r2SCAN+rVV10 gives InSe(0001) (P6_3/mmc)/SrZrN2(10-14) a work of separation of 0.453 J/m², a shortest distance across of 3.17 Å and an interface dipole of 0.993 eV.
r2SCAN+rVV10 predicts that SrGd2O4(100)/MgTe2O5(010) has a work of separation of 1.04 J/m², a shortest distance across of 1.95 Å and an interface dipole of -2.09 eV.
r2SCAN+rVV10 gives Ag(111)/CsAgO(101) a shortest distance across of 2.21 Å and an interface dipole of 3.11 eV.
DFT (r2SCAN) gives a film of CuHf on a-HfO2 (remark: a learned potential made the glass; this method failed a lab check: effective work function on HfO₂) an effective work function of 3.53 eV.
DFT (r2SCAN) gives Sc5In2Si (I4/mcm) a bulk modulus of 73 GPa.
r2SCAN+rVV10 with HSE06 band edges predicts that the BiOCl(001)/cubic SrZrO3(100) interface has a valence offset (film less substrate) of -2.31 eV and a conduction offset (film less substrate) of -3.80 eV.
r2SCAN+rVV10 gives Pm-3n V3Sb(110) on Pnma ScAlO3(100) (remark: this method failed a lab check: work of separation) a work of separation of 2.65 J/m².
r2SCAN+rVV10 gives P-3m1 SrZn2P2(10-11) on I-42d CuGaS2(101) a work of separation of 0.685 J/m², a shortest distance across of 2.24 Å and an interface dipole of -0.766 eV.
r2SCAN+rVV10 predicts that Au(100)/Zn2SnO4(010) [spinel (110)] (remark: this method failed a lab check: work of separation) has a work of separation of 1.45 J/m².
r2SCAN+rVV10 gives Pd2Si(0001)/TlAsS2(10-1) (remark: this method failed a lab check: work of separation) a work of separation of 0.924 J/m².
r2SCAN+rVV10 gives BaMg2Bi2(10-11)/BeTe(110) a work of separation of 0.324 J/m², a shortest distance across of 2.74 Å and an interface dipole of -0.314 eV.
r2SCAN with HSE06 band edges gives Cr on AlGaSb2(001) (remark: this method failed a lab check: a barrier's change between two contacts on one III–V crystal; this method failed a lab check: a barrier's change between two nitrides or other such compounds on Si or Ge) an electron barrier of 0.621 eV and a hole barrier of 0.227 eV.